Calculated properties

## orthorhombic CrNiSi in Pnma
DFT-PBEsol results
formation energy: -0.4 eV atom⁻¹

## cubic BaHg₃Sc₂Os₂O₁₂ in Pn3̄
r2SCAN+rVV10 results
formation energy: -1.9 eV atom⁻¹

## Ba2CuTaTe5 in Cmcm
DFT-r2SCAN results
formation energy: -1.0 eV atom⁻¹

## α-lithium aluminum hydride
r2SCANh results
formation energy: -0.2 eV atom⁻¹
experiment: formation enthalpy -28.5 kcal/mol (298 K)

## monoclinic ScGa₂CrSe₆ in Cm
r2SCAN+rVV10 results
formation energy: -1.0 eV atom⁻¹

## monoclinic FeCrMoO₆ in P2₁/c
r2SCAN+U results
formation energy: -2.0 eV atom⁻¹

## Mn3CoSb5 in Cmc21
r2SCAN+rVV10 results
formation energy: -0.1 eV atom⁻¹

## orthorhombic Mn₂TeO₆ in Pbcn
DFT-r2SCAN results
formation energy: -1.6 eV atom⁻¹